DFT results

| Crystal | System | Functional | Remark | IR intensity per cell from the dynamic dipole normal to the surface [km/mol] |
|---|---|---|---|---|
| silylated α-cristobalite SiO2(101) (OSiMe3 coverage 2.4 nm⁻², OH coverage 2.4 nm⁻²) | band of the rock of CH3 bonded to Si (mixed with the Si-C stretch of CH3 bonded to Si; the 3rd highest in wavenumber of 3 such; one mode per cell) at the reacting site before the step O-H* + HfCl4 → O-HfCl3* + HCl, 1.6 nm² per periodic cell | rev-vdW-DF2 | not checked against measurements; one of several forms of this termination | 0.0 |